First-principles data

Formula; System; Functional; Remark; Thermodynamic threshold energy at 0 K [eV]
the gas-phase dissociative ionization e⁻ + VCp2 → VCp + Cp⁺ + 2 e⁻; -; ωB97M-V//ωB97X-D3(BJ); not checked against measurements; 13.44
gas-phase dissociative ionization e⁻ + SiMeI → SiI⁺ + CH3 + 2 e⁻; -; r2SCAN-D4//ωB97X-D3(BJ); not checked against measurements; 10.12
gas-phase ion-pair formation e⁻ + SiMe3(CF3) → SiMe3⁺ + CF3⁻ + e⁻; -; ωB97M-V//ωB97X-D3(BJ); not checked against measurements; 8.36
the gas-phase ion-pair formation e⁻ + RuH(PF3)4 → RuH(PF3)3⁺ + PF3⁻ + e⁻; -; ωB97M-V//ωB97X-D3(BJ); not checked against measurements; 9.31
the gas-phase dissociative ionization e⁻ + OCH2CF3 → CF3 + HCHO⁺ + 2 e⁻; parent molecule: 2,2,2-trifluoroethoxyl radical; B2GP-PLYP-D3(BJ)//ωB97X-D3(BJ); not checked against measurements; 11.56
electron-impact cracking of SiCl3(OH) gas to SiCl2(OH)⁺ + Cl + 2e⁻; -; PBE0-D3(BJ)//ωB97X-D3(BJ); not checked against measurements; 12.28
the gas-phase dissociative electron attachment e⁻ + Ru(allyl)2(CO) → Ru(allyl)(CO) + allyl⁻; -; B2GP-PLYP-D3(BJ)//ωB97X-D3(BJ); not checked against measurements; 2.65
reaction WFCl2(g) + e⁻ → WFCl(g) + Cl⁻(g); -; B2GP-PLYP-D3(BJ)//ωB97X-D3(BJ); "not checked against measurements; includes a large, rough spin-orbit shift; a ground state's spin is unsure"; 0.68
the gas-phase dissociative electron attachment e⁻ + Rh(OMe)2 → Rh(OMe)⁻ + OCH3; -; PBE0-D3(BJ)//ωB97X-D3(BJ); "not checked against measurements; a ground state's spin is unsure"; 1.98
gas-phase electron-impact dissociative ionization SiCl2(PH3) + e⁻ → Cl⁺ + SiCl(PH3) + 2e⁻; -; B2GP-PLYP-D3(BJ)//ωB97X-D3(BJ); not checked against measurements; 16.99
reaction ClO3F(g) + e⁻ → ClO3⁻(g) + F(g); -; B2GP-PLYP-D3(BJ)//ωB97X-D3(BJ); not checked against measurements; -1.47
reaction ReO2Cl3(g) + e⁻ → ReOCl3⁻(g) + O(g); -; B2GP-PLYP-D3(BJ)//ωB97X-D3(BJ); not checked against measurements; 2.36